DFT results

formula	symmetry	method	result
thulium chromium oxide TmCrO4	I4122, No. 98	r2SCAN+U and HSE06	longitudinal piezoelectric e constant maximised over direction 0.00 C m⁻²; largest longitudinal piezoelectric modulus d 0.0 pC/N; largest shear piezoelectric modulus d 2.4 pC/N; magnitude of the hydrostatic piezoelectric strain constant 0.0 pC/N; largest longitudinal piezoelectric voltage constant 0.0 mV m/N; maximum piezoelectric coupling k² for the thickness mode 0.0 %
yttrium nitride Y6N5	C2/m, No. 12	r2SCAN meta-GGA	average on-site force constant of Y 186 N/m; average on-site force constant of N 131 N/m
Ba2YWO6	C2/m	r2SCAN+U	F_vib including zero-point energy at 50 K 51 meV per atom; F_vib including zero-point energy at 100 K 49 meV per atom; F_vib including zero-point energy at 200 K 34 meV per atom; F_vib including zero-point energy at 298 K 11 meV per atom; F_vib including zero-point energy at 600 K -98 meV per atom; F_vib including zero-point energy at 1000 K -300 meV per atom
calcium manganese oxide Ca4MnO5	I4/m, No. 87	r2SCAN+U	root-mean-square displacement of Ca along one axis at 298 K 0.070 Å; root-mean-square displacement of Mn along one axis at 298 K 0.099 Å; root-mean-square displacement of O along one axis at 298 K 0.084 Å